(100) SiGe₅ surface [I-4m2], 4.0 Å film, hydrogen-capped by GGA-PBE => theoretical lowest direct bandgap 1.957 eV
SnSi2Ge3 [Imm2], (010) surface, 18.2 Å film, hydrogen-capped by PBE0@PBE => theoretical lowest direct bandgap 1.744 eV